| compound | symmetry | case | method | calculated HOMO-LUMO energy gap ΔEHL [eV] |
|---|---|---|---|---|
| Bi3Sb3Se4Te5 | P1 | As incorporated on the Se sublattice (next to 3 Bi), 1 out of 8 | PBEsol+D3(BJ) | 0.000 |